Computed values

Crystal	Symmetry	Functional	Density of states within about 0.4 eV of the Fermi level [states/eV per atom]
cadmium selenide (CdSe)	No. 225	SG4	0.325